DFT results

Crystal	Symmetry	Case	Method	Calculated band gap [eV]	measured
nickel zinc germanide Ni2Zn2Ge	#164	-	HSEsol	0.0	-
CaPb2SnTe4	P4/mmm	-1.2% biaxial strain in the (001) plane	LDA+SOC	0.0	-
Ag2CoAl3	P4/mmm	-	HSE06	0.0	-
rubidium beryllium antimonide RbBeSb	#187	-	DD-RSH-CAM	1.5	-
Mg2GeS4	#227	-	r2SCAN	0.7	-
C6H4ClNO2	#1	at a pressure of 2 GPa	r2SCANh	3.9	-
CaCs2H2F2	#139	at a pressure of 4 GPa	optB88-vdW	3.6	-
CaLiYIn intermetallic	#216	-	LDA	0.0	-
As2Se3	#164	-	HSE12s	0.9	As2Se3 (amorphous): optical gap = 1.76 eV (298 K, Tauc gap)
CsHO	#36	under biaxial strain of -3% in the (001) plane	PBEsol	4.0	-
Pd9Mg2Cd intermetallic	#164	-	WC	0.0	-
L21 AlNi2Ta	-	-	LAK	0.0	band gap = 0 eV (Heusler, a metal, no gap)
ZnHgMg2Te2S2	#42	-	PBEsol+U	1.0	-
L10 PtV	-	under biaxial strain of +1.5% in the (100) plane	LDA	0.0	-
InB3N4	#215	under biaxial strain of +2% in the (111) plane	HSE06	4.5	-
Bi2Te2O7	#12	uniaxially strained by -1% along [100]	DSH	4.4	-